We ran r²SCAN on the (001) surface of Co2NiSn3 (Cmmm) (slab: large) and found that its adsorption energy of H by r2SCAN is -0.83 eV, its adsorption energy of Cl by r2SCAN is -1.42 eV and its adsorption energy of H less that of Cl by r2SCAN is 0.59 eV.
When the (0001) surface plane of HfPt6Ag (R-3m) (slab: large) is calculated with r²SCAN, the adsorption energy of H by r2SCAN is -0.58 eV, the adsorption energy of OH by r2SCAN is 0.47 eV and the adsorption energy of H less that of OH by r2SCAN is -1.05 eV.
We ran r²SCAN on the (001) surface plane of Ni3Pt6InSn2Sb6 (Cmcm) and found that its adsorption energy of H by r2SCAN is 0.08 eV, its adsorption energy of S by r2SCAN is 0.10 eV and its adsorption energy of H less that of S by r2SCAN is -0.02 eV.
We ran r²SCAN on the (001) surface plane of W10Ge10Si9 (Amm2) and found that its adsorption energy of H by r2SCAN is -0.17 eV, its adsorption energy of Cl by r2SCAN is -0.81 eV and its adsorption energy of H less that of Cl by r2SCAN is 0.63 eV.
When the (100) surface plane of Ag13Cu10Te3I21 (Pmm2) (slab: large) is calculated with r²SCAN, the adsorption energy of H by r2SCAN is -0.05 eV, the adsorption energy of CO by r2SCAN is -0.75 eV and the adsorption energy of H less that of CO by r2SCAN is 0.70 eV.
We ran r²SCAN on the (110) surface of Ni2HfGa (Fm-3m) and found that its adsorption energy of H by r2SCAN is -0.86 eV, its adsorption energy of NH2 by r2SCAN is -1.16 eV and its adsorption energy of H less that of NH2 by r2SCAN is 0.31 eV.
When the (001) surface plane of Ti3Os2Cd2 (I4/mmm) (slab: large) is calculated with r²SCAN, the adsorption energy of H by r2SCAN is 0.35 eV.
When the (001) surface plane of Mn2Cu (C2/m) (slab: large) is calculated with r²SCAN, the adsorption energy of H by r2SCAN is -0.32 eV, the adsorption energy of Cl by r2SCAN is -1.52 eV and the adsorption energy of H less that of Cl by r2SCAN is 1.20 eV.
When the (112) surface plane of TaPd2Pt (I4/mmm) is calculated with r²SCAN, the adsorption energy of H by r2SCAN is -0.53 eV, the adsorption energy of N by r2SCAN is -0.55 eV and the adsorption energy of H less that of N by r2SCAN is 0.02 eV.
We ran r²SCAN on the (0001) surface plane of Zr5HgC4 (P-3m1) (slab: large) and found that its adsorption energy of H by r2SCAN is 0.06 eV, its adsorption energy of OH by r2SCAN is -0.07 eV and its adsorption energy of H less that of OH by r2SCAN is 0.13 eV.
We ran r²SCAN on the (001) surface plane of Nb9Ir26Zn9 (C2/m) (slab: large) and found that its adsorption energy of H by r2SCAN is -0.29 eV.
When the (110) surface of Cu9Ga4 (P-43m) (slab: large) is calculated with r²SCAN, the adsorption energy of H by r2SCAN is -0.47 eV, the adsorption energy of S by r2SCAN is -1.68 eV and the adsorption energy of H less that of S by r2SCAN is 1.21 eV.
We ran r²SCAN on the (112) surface of Rh2NbGa (I4/mmm) and found that its adsorption energy of H by r2SCAN is -0.59 eV.
When the (10-14) surface plane of ScTiN2 (R-3m) (slab: large) is calculated with r²SCAN, the adsorption energy of H by r2SCAN is 0.42 eV.
When the (301) surface of Pd4Ag4Au (I4/mmm) (slab: large) is calculated with r²SCAN, the adsorption energy of H by r2SCAN is -0.54 eV, the adsorption energy of S by r2SCAN is -1.15 eV and the adsorption energy of H less that of S by r2SCAN is 0.61 eV.
We ran r²SCAN on Ti4TaC5 (I4/m) (slab: large) and found that its adsorption energy of H by r2SCAN is -0.26 eV, its adsorption energy of Cl by r2SCAN is -0.78 eV and its adsorption energy of H less that of Cl by r2SCAN is 0.53 eV.
When the (010) surface plane of CuNi2Se6 (Pnnm) is calculated with r²SCAN, the adsorption energy of H by r2SCAN is 0.21 eV, the adsorption energy of CO by r2SCAN is -0.70 eV and the adsorption energy of H less that of CO by r2SCAN is 0.92 eV.
We ran r²SCAN on the (112) surface plane of ZrGa2 (Imma) (slab: large) and found that its adsorption energy of H by r2SCAN is -0.51 eV.
We ran r²SCAN on the (10-13) surface plane of HfTi2N3 (P63/mmc) and found that its adsorption energy of H by r2SCAN is -1.29 eV.
We ran r²SCAN on Pd5AuSn2 (Pbam) (slab: large) and found that its adsorption energy of H by r2SCAN is -0.64 eV, its adsorption energy of S by r2SCAN is -0.82 eV and its adsorption energy of H less that of S by r2SCAN is 0.18 eV.
When the (20-1) surface plane of V19Te16 (Pm) (slab: large) is calculated with r²SCAN, the adsorption energy of H by r2SCAN is -0.94 eV.
We ran r²SCAN on the (01-12) surface of Ni8Sb11Te5 (R3) (slab: large) and found that its adsorption energy of H by r2SCAN is -0.01 eV, its adsorption energy of CO by r2SCAN is -1.02 eV and its adsorption energy of H less that of CO by r2SCAN is 1.02 eV.
When the (11-22) surface plane of NiAs-type CuSn (slab: large) is calculated with r²SCAN, the adsorption energy of H by r2SCAN is 0.09 eV, the adsorption energy of CO by r2SCAN is -0.56 eV and the adsorption energy of H less that of CO by r2SCAN is 0.65 eV.
When LaPd4As2 (P42/mnm) is calculated with r²SCAN, the adsorption energy of H by r2SCAN is -0.41 eV, the adsorption energy of CO by r2SCAN is -1.58 eV and the adsorption energy of H less that of CO by r2SCAN is 1.17 eV.
When the (111) surface plane of Fe3Se4 (Fd-3m) (slab: large) is calculated with r²SCAN, the adsorption energy of H by r2SCAN is 0.74 eV.
When the (210) surface plane of TiCuGe (Pnma) (slab: large) is calculated with r²SCAN, the adsorption energy of H by r2SCAN is -0.63 eV.
When Ni2Pd6CuAu3Al6 (Cm) is calculated with r²SCAN, the adsorption energy of H by r2SCAN is -0.50 eV, the adsorption energy of O by r2SCAN is -0.51 eV and the adsorption energy of H less that of O by r2SCAN is 0.01 eV.
When the (001) surface plane of HfTi2Hg4 (I4/mmm) (slab: large) is calculated with r²SCAN, the adsorption energy of H by r2SCAN is 0.32 eV, the adsorption energy of OH by r2SCAN is 0.29 eV and the adsorption energy of H less that of OH by r2SCAN is 0.03 eV.
When the (10-10) surface of NiAs-type PtSn (P63/mmc) (slab: large) is calculated with r²SCAN, the adsorption energy of H by r2SCAN is -0.23 eV, the adsorption energy of CO by r2SCAN is -0.69 eV and the adsorption energy of H less that of CO by r2SCAN is 0.45 eV.
When the (31-2) surface plane of Mg2FeTi3N6 (P2/m) is calculated with r²SCAN, the adsorption energy of H by r2SCAN is -0.44 eV, the adsorption energy of OH by r2SCAN is -0.76 eV and the adsorption energy of H less that of OH by r2SCAN is 0.31 eV.
When the (100) surface of Fe3Co (P4/mmm) (slab: large) is calculated with r²SCAN, the adsorption energy of H by r2SCAN is -0.77 eV, the adsorption energy of N by r2SCAN is -1.06 eV and the adsorption energy of H less that of N by r2SCAN is 0.29 eV.
We ran r²SCAN on the (111) surface plane of NiSn2 (Fm-3m) (slab: large) and found that its adsorption energy of H by r2SCAN is 0.04 eV, its adsorption energy of CO by r2SCAN is -0.89 eV and its adsorption energy of H less that of CO by r2SCAN is 0.93 eV.